Calculated properties

r2SCAN shifted to the HSE06 gap run on Ca₂CuWO₆ (P2₁/c) finished: refractive index for 589 nm light polarised parallel to the c-axis = 2.19, RI (589 nm, ⊥ bc plane) = 2.24, real part of the refractive index for E ∥ b at 589 nm = 2.25